{"compound": "ZnGaON", "space_group": "Pmc21, no. 26", "method": "r2SCAN", "average volume of zinc atoms by Bader partitioning [Å³]": 10.7, "average volume of gallium atoms by Bader partitioning [Å³]": 9.2, "average volume of oxygen atoms by Bader partitioning [Å³]": 13.1, "average volume of nitrogen atoms by Bader partitioning [Å³]": 13.8}
{"compound": "Tl2MnCrF6", "space_group": "I4/mmm, no. 139", "method": "r²SCAN+U", "average volume of thallium atoms by Bader partitioning [Å³]": 26.0, "average volume of manganese atoms by Bader partitioning [Å³]": 9.6, "average volume of chromium atoms by Bader partitioning [Å³]": 10.3, "average volume of fluorine atoms by Bader partitioning [Å³]": 13.6}
{"compound": "Mg2HgZnS4", "space_group": "I-42m", "method": "r2SCAN", "average volume of magnesium atoms by Bader partitioning [Å³]": 6.3, "average volume of mercury atoms by Bader partitioning [Å³]": 25.1, "average volume of zinc atoms by Bader partitioning [Å³]": 13.4, "average volume of sulfur atoms by Bader partitioning [Å³]": 32.4}
{"compound": "Ti4CrCo10Ge5", "space_group": "R-3m, no. 166", "method": "r2SCAN", "average volume of titanium atoms by Bader partitioning [Å³]": 9.0, "average volume of chromium atoms by Bader partitioning [Å³]": 10.0, "average volume of cobalt atoms by Bader partitioning [Å³]": 12.3, "average volume of germanium atoms by Bader partitioning [Å³]": 14.4}
{"compound": "Eu2CuGe4O12", "space_group": "P-1", "method": "r²SCAN+U", "average volume of europium atoms by Bader partitioning [Å³]": 15.3, "average volume of copper atoms by Bader partitioning [Å³]": 10.7, "average volume of germanium atoms by Bader partitioning [Å³]": 7.9, "average volume of oxygen atoms by Bader partitioning [Å³]": 15.5}
{"compound": "Sc3Au5", "space_group": "P4/mmm, no. 123", "method": "r2SCAN", "average volume of scandium atoms by Bader partitioning [Å³]": 10.5, "average volume of gold atoms by Bader partitioning [Å³]": 23.4}
{"compound": "TiCuSn", "space_group": "I4/mmm, no. 139", "method": "r2SCAN", "average volume of titanium atoms by Bader partitioning [Å³]": 12.1, "average volume of copper atoms by Bader partitioning [Å³]": 14.5, "average volume of tin atoms by Bader partitioning [Å³]": 25.2}
{"compound": "Sr6P3S", "space_group": "P21/c, no. 14", "method": "r²SCAN+rVV10", "average volume of strontium atoms by Bader partitioning [Å³]": 22.9, "average volume of phosphorus atoms by Bader partitioning [Å³]": 48.1, "average volume of sulfur atoms by Bader partitioning [Å³]": 37.5}
{"compound": "Fe5RuAl6", "space_group": "P2/m, no. 10", "method": "r2SCAN", "average volume of iron atoms by Bader partitioning [Å³]": 17.3, "average volume of ruthenium atoms by Bader partitioning [Å³]": 25.5, "average volume of aluminum atoms by Bader partitioning [Å³]": 6.3}
{"compound": "C2H6BaN4O5", "space_group": "P21/c, no. 14", "method": "r²SCAN+rVV10", "average volume of barium atoms by Bader partitioning [Å³]": 24.0, "average volume of carbon atoms by Bader partitioning [Å³]": 5.7, "average volume of oxygen atoms by Bader partitioning [Å³]": 17.0, "average volume of nitrogen atoms by Bader partitioning [Å³]": 13.3, "average volume of hydrogen atoms by Bader partitioning [Å³]": 1.9}
{"compound": "MnN", "space_group": "F-43m, no. 216", "method": "r2SCAN", "average volume of manganese atoms by Bader partitioning [Å³]": 9.5, "average volume of nitrogen atoms by Bader partitioning [Å³]": 12.4}
{"compound": "C8H4N8", "space_group": "P21", "method": "r²SCAN+rVV10", "average volume of carbon atoms by Bader partitioning [Å³]": 9.8, "average volume of hydrogen atoms by Bader partitioning [Å³]": 6.6, "average volume of nitrogen atoms by Bader partitioning [Å³]": 13.4}
{"compound": "NdHO", "space_group": "P4/nmm, no. 129", "method": "r2SCAN", "average volume of neodymium atoms by Bader partitioning [Å³]": 17.6, "average volume of oxygen atoms by Bader partitioning [Å³]": 15.6, "average volume of hydrogen atoms by Bader partitioning [Å³]": 10.2}
{"compound": "Cs3SbF8", "space_group": "P63mc, no. 186", "method": "r2SCAN", "average volume of cesium atoms by Bader partitioning [Å³]": 35.1, "average volume of antimony atoms by Bader partitioning [Å³]": 8.4, "average volume of fluorine atoms by Bader partitioning [Å³]": 16.0}
{"compound": "RuIrTe6", "space_group": "P-1, no. 2", "method": "r²SCAN+rVV10", "average volume of ruthenium atoms by Bader partitioning [Å³]": 17.5, "average volume of iridium atoms by Bader partitioning [Å³]": 20.5, "average volume of tellurium atoms by Bader partitioning [Å³]": 27.1}
{"compound": "Ti4Nb3Bi", "space_group": "P4/mmm", "method": "r2SCAN", "average volume of titanium atoms by Bader partitioning [Å³]": 12.9, "average volume of niobium atoms by Bader partitioning [Å³]": 22.4, "average volume of bismuth atoms by Bader partitioning [Å³]": 28.0}
{"compound": "Sr3Pd2Ga3", "space_group": "Cmcm, no. 63", "method": "r2SCAN", "average volume of strontium atoms by Bader partitioning [Å³]": 20.9, "average volume of palladium atoms by Bader partitioning [Å³]": 27.7, "average volume of gallium atoms by Bader partitioning [Å³]": 27.5}
{"compound": "Lu3CdN", "space_group": "Pm-3m", "method": "r2SCAN", "average volume of lutetium atoms by Bader partitioning [Å³]": 16.7, "average volume of cadmium atoms by Bader partitioning [Å³]": 37.4, "average volume of nitrogen atoms by Bader partitioning [Å³]": 14.4}
{"compound": "Mn2NiIr", "space_group": "I-4m2, no. 119", "method": "r2SCAN", "average volume of manganese atoms by Bader partitioning [Å³]": 10.4, "average volume of nickel atoms by Bader partitioning [Å³]": 12.0, "average volume of iridium atoms by Bader partitioning [Å³]": 19.0}
{"compound": "Y2Ni3PtAs4", "space_group": "P-4m2, no. 115", "method": "r2SCAN", "average volume of yttrium atoms by Bader partitioning [Å³]": 15.2, "average volume of nickel atoms by Bader partitioning [Å³]": 13.2, "average volume of platinum atoms by Bader partitioning [Å³]": 20.9, "average volume of arsenic atoms by Bader partitioning [Å³]": 18.8}
{"compound": "Ti2WSi2", "space_group": "P4/mbm, no. 127", "method": "r2SCAN", "average volume of titanium atoms by Bader partitioning [Å³]": 9.8, "average volume of tungsten atoms by Bader partitioning [Å³]": 19.8, "average volume of silicon atoms by Bader partitioning [Å³]": 17.0}
{"compound": "SrCo3P2", "space_group": "C2/m, no. 12", "method": "r2SCAN", "average volume of strontium atoms by Bader partitioning [Å³]": 16.8, "average volume of cobalt atoms by Bader partitioning [Å³]": 12.2, "average volume of phosphorus atoms by Bader partitioning [Å³]": 17.3}
{"compound": "Zr2Rh", "space_group": "I4/mcm, no. 140", "method": "r2SCAN", "average volume of zirconium atoms by Bader partitioning [Å³]": 18.0, "average volume of rhodium atoms by Bader partitioning [Å³]": 23.6}
{"compound": "ScPd2Au6", "space_group": "C2/m, no. 12", "method": "r2SCAN", "average volume of scandium atoms by Bader partitioning [Å³]": 9.8, "average volume of palladium atoms by Bader partitioning [Å³]": 16.5, "average volume of gold atoms by Bader partitioning [Å³]": 18.4}
{"compound": "Li3V5O8", "space_group": "C2/m, no. 12", "method": "r²SCAN+U", "average volume of lithium atoms by Bader partitioning [Å³]": 2.9, "average volume of vanadium atoms by Bader partitioning [Å³]": 8.2, "average volume of oxygen atoms by Bader partitioning [Å³]": 12.1}
{"compound": "C7H12Cl6N6O6", "space_group": "C2, no. 5", "method": "r²SCAN+rVV10", "average volume of carbon atoms by Bader partitioning [Å³]": 5.0, "average volume of hydrogen atoms by Bader partitioning [Å³]": 2.2, "average volume of oxygen atoms by Bader partitioning [Å³]": 17.0, "average volume of nitrogen atoms by Bader partitioning [Å³]": 15.1, "average volume of chlorine atoms by Bader partitioning [Å³]": 28.5}
{"compound": "C16H6F4N4", "space_group": "P21/c, no. 14", "method": "r²SCAN+rVV10", "average volume of carbon atoms by Bader partitioning [Å³]": 10.2, "average volume of hydrogen atoms by Bader partitioning [Å³]": 4.7, "average volume of nitrogen atoms by Bader partitioning [Å³]": 13.8, "average volume of fluorine atoms by Bader partitioning [Å³]": 14.6}
{"compound": "Ca2RhO4", "space_group": "I41/acd, no. 142", "method": "r2SCAN", "average volume of calcium atoms by Bader partitioning [Å³]": 11.9, "average volume of rhodium atoms by Bader partitioning [Å³]": 10.4, "average volume of oxygen atoms by Bader partitioning [Å³]": 13.1}
{"compound": "La2Ag3In4Al", "space_group": "P-4m2", "method": "r2SCAN", "average volume of lanthanum atoms by Bader partitioning [Å³]": 25.2, "average volume of silver atoms by Bader partitioning [Å³]": 24.3, "average volume of indium atoms by Bader partitioning [Å³]": 25.4, "average volume of aluminum atoms by Bader partitioning [Å³]": 17.7}
{"compound": "Ti2Nb2VB6", "space_group": "Cmmm, no. 65", "method": "r2SCAN", "average volume of titanium atoms by Bader partitioning [Å³]": 9.2, "average volume of niobium atoms by Bader partitioning [Å³]": 13.6, "average volume of vanadium atoms by Bader partitioning [Å³]": 8.8, "average volume of boron atoms by Bader partitioning [Å³]": 9.4}
{"compound": "Sc8Fe2Al", "space_group": "C2/m", "method": "r2SCAN", "average volume of scandium atoms by Bader partitioning [Å³]": 15.3, "average volume of iron atoms by Bader partitioning [Å³]": 36.0, "average volume of aluminum atoms by Bader partitioning [Å³]": 42.1}
{"compound": "Sc4RhGe8", "space_group": "Pmm2, no. 25", "method": "r2SCAN", "average volume of scandium atoms by Bader partitioning [Å³]": 11.5, "average volume of rhodium atoms by Bader partitioning [Å³]": 20.2, "average volume of germanium atoms by Bader partitioning [Å³]": 21.3}